| formula | system | theory | remark | result |
|---|---|---|---|---|
| tetragonal Fe2B(101)/fcc Ag(111) | - | r2SCAN+rVV10 | - | separation work 2.52 J/m^2; shortest nearest-neighbor distance across the interface 2.39 Å; ΔΦ (film relative to the substrate) -0.26 eV |
| orthorhombic OsP2(010)/SiO2(101) (P4_12_12) | - | r2SCAN+rVV10 | - | shortest nearest-neighbor distance across the interface 2.12 Å; interfacial dipole shift -2.10 eV |
| CuS2/SiGe(110) contact | - | r2SCAN with HSE06 band edges | this method failed its lab check | n-type Schottky barrier 0.34 eV; p-type Schottky barrier 0.70 eV |
| diamond-type C(110) covered by Cd(0001) | - | r2SCAN+rVV10 | - | interface distance d_int 2.44 Å |
| BP(110) covered by Al(111) | - | r2SCAN+rVV10 | this method failed its lab check | ideal work of separation (W_sep) 1.70 J/m^2; metal–substrate work of adhesion Wa (not exceeding 2σ_metal) 1.70 J/m^2; angle of contact 50 degrees |
| tetragonal Mn3Ga(100)/cubic LaAlO3(100) | - | r2SCAN+rVV10 | this method failed a lab check: work of separation | separation work 1.96 J/m^2 |
| monoclinic HfZrO4(102)/fcc Ag(111) | - | r2SCAN+rVV10 | this method missed its lab check | bulk static dielectric constant of the film material along the film normal 21.1; bulk-crystal electronic permittivity of the film material in the film's out-of-plane direction 4.88 |
| cubic TaN(100)/rock-salt ErAs(100) | - | r2SCAN+rVV10 | - | separation work 1.17 J/m^2; shortest nearest-neighbor distance across the interface 2.48 Å; ΔΦ (film relative to the substrate) -0.90 eV |
| amorphous La0.6Zn0.4O1.3 gate dielectric on GaN | - | r2SCAN with hybrid band edges | a learned potential made the glass; this method failed a lab check: barrier for electrons | conduction band discontinuity (insulator minus the semiconductor) 0.788 eV |
| BaO-terminated BaZrO3(001) covered by Cu(001) | - | r2SCAN+rVV10 | this method failed a lab check: a work of adhesion's change between two substrates | ideal work of separation (W_sep) 0.84 J/m^2; metal–substrate work of adhesion Wa (not exceeding 2σ_metal) 0.84 J/m^2; angle of contact 126 degrees |
| amorphous HfO2 covered by TaZr | - | r2SCAN with HSE06 band edges | a learned potential made the glass; doubtful | p-type Schottky barrier 4.314 eV |
| Al0.8125Ga0.1875N/Al0.9375Ga0.0625N on AlN(0001) | - | HSE06 + SOC | - | conduction band offset of the second layer with respect to the first layer 0.245 eV; calculated band gap Eg of the first layer 5.180 eV; calculated band gap Eg of the second layer 5.474 eV |
| largely disordered Be3Nb on amorphous HfO2 with 2 O/nm² between them | - | r2SCAN with HSE06 band edges | a learned potential made the glass; doubtful | p-type Schottky barrier 4.233 eV |
| amorphous Y0.8Ta0.2O1.03N0.44 gate dielectric on 4H-SiC | - | r2SCAN | a learned potential made the glass | insulator density 5.762 g cm⁻³; high-frequency dielectric constant of the insulator 4.536 |
| amorphous ZrO2 covered by crystalline YZrN2, with 7 interfacial O atoms per nm² | - | r2SCAN | a learned potential made the glass | Φm of the separated electrode 3.728 eV |
| AgSbO3/LaAl0.75Sc0.25O3 interface grown on LaAl0.75Sc0.25O3(001) | - | a dielectric-dependent hybrid + SOC | - | valence band offset of the first layer with respect to the second layer 0.696 eV; calculated band gap Eg of the first layer 1.108 eV; calculated band gap Eg of the second layer 5.934 eV |
| PbPt on amorphous HfO2 | - | r2SCAN | a learned potential made the glass | Φm of the separated electrode 3.836 eV; unrelaxed interfacial separation energy per unit area 0.311 J/m^2 |
| Pmc21 InGaN2(100) [wurtzite (11-20)] on R-3m NaN3(11-20) | - | r2SCAN+rVV10 with HSE06 band edges | - | valence band offset of the film with respect to the substrate 1.16 eV; conduction band offset of the film with respect to the substrate -2.48 eV |
| Zn(0001) contact to 1L GaS | - | r2SCAN+rVV10 | - | unrelaxed separation energy per unit area 0.309 J/m^2; vertical distance between the monolayer and the surface 3.385 Å; contact work function 4.312 eV; change in vacuum level upon adsorption of the 2D material -0.121 eV |
| interfacial Ge occupying the Ga site at the Pd(001)/GaN(0001) contact | impurity sheet density 0.71×10¹⁴ cm⁻² | r2SCAN | an idealized interface; this method failed its lab check on Si and Ge | electron barrier change due to interface doping, ΦBn(doped) − ΦBn(clean) -0.04 eV |
| NbAl3 on ZnO(10-10) | - | r2SCAN with HSE06 band edges | this method failed its lab check | n-type Schottky barrier -0.45 eV; p-type Schottky barrier 2.95 eV |
| cubic CsPbCl3(110)/half-Heusler HoAuSn(110) | - | r2SCAN+rVV10 | - | separation work 1.04 J/m^2; shortest nearest-neighbor distance across the interface 2.62 Å; interfacial dipole shift 0.29 eV |
| P-6m2 NbN(10-10) on Pnma YAlO3(100) | - | r2SCAN+rVV10 with HSE06 band edges | this method failed a lab check: a barrier's change between two metals on one substrate | n-type Schottky barrier 4.07 eV; p-type Schottky barrier 3.28 eV |
| cubic GaP(110) deposited on cubic CuCl(110) | - | r2SCAN+rVV10 with dielectric-dependent hybrid r2SCAN band edges | not checked against measurements | valence band offset of the film with respect to the substrate 0.58 eV; conduction band offset of the film with respect to the substrate -0.16 eV |